At the PBEsol ΔSCF on r²SCAN+rVV10 geometries level, an O atom (in CrHO3; bonded to Cr; one of 2 alike) of the adsorbed product of the step O-CrO2Cl* + H2O → O-CrO2(OH)* + HCl (earlier: CrO2Cl2 binds at O-H and loses Cl as HCl) on α-cristobalite SiO2(101) with 4.9 single silanols per nm² (coverage 0.61 per nm²) (remark: not checked against measurements; the product may have lower forms; less sure, as electrons probably drifted into a level that the hole pulls down) shows an O 1s XPS chemical shift referenced to the O atom bonded to Cr in the free CrO2Cl2 molecule of -1.57 eV.
According to r2SCAN meta-GGA, Tc(Ti) in antiferrodistortive strontium titanium oxide (spin-polarized, total moment 3 μB at charge state 0 and 2 μB at charge state -1) (remark: one charge would lose its carrier to a band; depends on the cell's size; may include a distortion of the host itself; such barriers missed their lab check, and real ones can be far lower) has a classical electron trapping barrier from configuration-coordinate potential energy curves, defect charge 0 before capture of 0.14 eV and an electron capture barrier from Marcus theory (initial charge state 0) of 0.14 eV.
According to r²SCAN+rVV10 on r²SCAN geometries, the recoil ejection of NH from the surface of GaN(10-10) terminated by one F per surface Ga atom and one H per surface N atom (0.99 nm² cell, 0 K, initial velocity along the outward normal given to the whole NH unit, which is anchored by 3 N-Ga bonds and whose N sits 1.60 Å below the top atom) (remark: not checked against measurements) has an unrelaxed binding energy of NH (cost of removal as a neutral unit, all atoms fixed) of 6.84 eV.
According to r²SCAN+rVV10 on rev-vdW-DF2 geometries, an ordered monolayer of the sulfonic acid C6H6O3S (R-SO3H → RSO3* + H*, R = phenyl, H* on a surface anion) on pristine α-Al2O3(1-102) (molecules packed at 4.11 per nm², 2 to a cell) (remark: this kind of calculation missed its lab check; such changes were mostly too negative) has a Φ_coated − Φ_uncoated (step in E_vac at zero band bending) of -1.86 eV.
According to HISS, a Si vacancy near the SiO2/Si0.75Ge0.25(001) interface (Si0.75Ge0.25 strained to Si) (in the Si0.75Ge0.25, 3.5 Å away from interface 1) (remark: one site in one model; one charge is only metastable; a nearby site is lower; a lower state of another sort isn't counted; includes a wider rearrangement of the stack; the same calculation in HSE06 missed its lab check) has an energy of the +1/0 transition level relative to the valence-band edge of Si0.75Ge0.25 of -0.22 eV.
At the rev-vdW-DF2 level, the band of the Ga-O stretch of OH bonded to Ga (one mode per cell) at the reacting site before the step O-H* + O-Si(SiCl3)Cl2* → (O)2Si(SiCl3)Cl* + HCl (earlier: Si2Cl6 binds at O-H and loses Cl as HCl; SiCl3 = trichlorosilyl) on amorphous InGaZnO4 with 6.9 OH per nm² (1.2 nm² cell) (remark: not checked against measurements; one small patch, and a learned potential made the glass) shows an integrated IR absorption intensity per cell, polarised along the surface normal of 14 km/mol.
According to one-shot HSE06 on r²SCAN+rVV10 orbitals and geometries, a free-standing HfO2 slab (parent phase: monoclinic P21/c, orientation: (011), cation layers: 8) (37 Å² surface cell, each side modified by 1 × (−3 O, +2 N)) (remark: not checked against measurements; the k-mesh can miss a band edge) has an electron affinity from the bulk CBM, averaged over both surfaces of 0.33 eV.
According to rev-vdW-DF2, Cl_ad on the (10-10) face of Ru (most favorable site, 1.4 Cl atoms nm⁻²) has a largest atomic displacement in the host lattice of 0.07 Å and a host-lattice distortion energy E_dist of 0.07 eV.
At the rev-vdW-DF2 level, solid Nb(C9H18N)4 (C9H18N has SMILES CC(C)(C)C(=[N-])C(C)(C)C) (molecular crystal, space group Pnna, 4 formula units per primitive cell) shows a mean Nb–N bond distance of 1.941 Å, a min. intermol. H-H dist. of 2.00 Å, a shortest non-bonded C...H distance between molecules of 2.91 Å and a min. intermol. C-C dist. of 3.69 Å.
According to r²SCAN+rVV10, the etch step (*Ge)(*Si)(*SiF)SiF + F2(g) → (*Si)(*SiF)SiF2 + *GeF (F2 breaking the Si-Ge back bond; Ge in place of one of the site's Si neighbours) on Si(100)-2×1 with the dangling bond of every dimer atom saturated by one F (cell area 1.18 nm²) (remark: not checked against measurements) has a ΔE_rxn from isolated reactants to product of -6.52 eV.
According to r2SCAN meta-GGA, an O atom (bonded to 2 Ga and 1 Zn at 1.85 to 1.93 Å) in amorphous oxide with a metal composition of In:Ga:Zn = 1:3:2 (defect-free quenched configuration #8) (remark: such values missed their lab check; a learned potential made the glass) has a ¹⁷O NMR quadrupolar coupling parameter C_Q of 4.79 MHz and a quadrupole asymmetry parameter η of 0.38.
According to LAK on r²SCAN geometries, an O atom (bonded to 3 Zn; 3.07 Å from the defect) at interstitial H (charge -1; as H on metal; nearest metals Zn at 1.7 Å, Zn at 1.8 Å, Zn at 2.7 Å, Zn at 3.0 Å and Zn at 3.3 Å) in amorphous Ga-Zn-O with Ga:Zn = 1:2 (remark: such values missed their lab check; a learned potential made the glass; usually not the lowest form at this charge; includes a lasting rearrangement of the glass) has a ¹⁷O NMR quadrupolar coupling parameter C_Q of 4.50 MHz.
At the HSE06 hybrid DFT level, the P(Si)-Vac(Si) associate in zircon-type ZrSiO4 (charge 0, spin 1/2, about Cs symmetry, nucleus: Si with 4 O at 1.62 to 1.64 Å, 3.38 Å from the atom with the most spin) shows a Voronoi spin population of the atom of 0.000 electrons.
At the PBEsol ΔSCF on r²SCAN+rVV10 geometries level, an N atom (bonded to 2 H and C, and to Cu of the surface) of intact adsorbed tBuNH2 on uncovered (111) face of copper (θ = 1.14 nm⁻²) (remark: its lab check passed, but had no case like this) shows an EB(N 1s) (EF = 0, calibrated to one experimental line) of 399.50 eV.
At the harmonic transition-state theory on optB88-vdW//rev-vdW-DF2 level, (CH3)3CNH2* → (CH3)3CNH* + H* on Mo(110) precovered with 10.7 O/nm² (supercell area of 1.12 nm²) (remark: the same calculation in rev-vdW-DF2 missed its lab check on clean surfaces' barriers; the layer has a lower arrangement that the search missed; the barrier may be too high, as the path starts above the reactants' lowest state; the layer rearranges into a higher form than its reference, and a lower one may exist; may be too fast, as any rise to the separated fragments isn't counted) shows a 200 °C forward rate constant, log10(k/s⁻¹) of -0.5, a 300 °C forward rate constant, log10(k/s⁻¹) of 1.8 and a 400 °C forward rate constant, log10(k/s⁻¹) of 3.5.
At the ωB97M-V/SMD//B3LYP-D4 level, the oxidation of the Ge–H bond in GeH3-H by ClO⁻ in water (one-step oxidation, [etchant] = 1 M, 3 extra explicit H2O) (remark: this method missed its lab check; B3LYP-D4 and ωB97M-V disagree, so the saddle may be misplaced; only the oxidant's O transfer was searched, and its Cl transfer may be much faster; ωB97M-V's barriers for Ge and SiGe are far above those from measured etch rates) shows a Gibbs free energy of activation ΔG‡ at 25 °C for the greatest climb from the reactants or any previously reached minimum of 134.8 kJ mol⁻¹, a decadic logarithm of the Eyring–Polanyi rate per bond in s⁻¹ at 25 °C with etchant at 1 mol dm⁻³ of -10.8 and a base-10 logarithm of the second-order rate constant per bond in L/(mol·s) from the Eyring equation at 25 °C and infinite dilution of -10.8.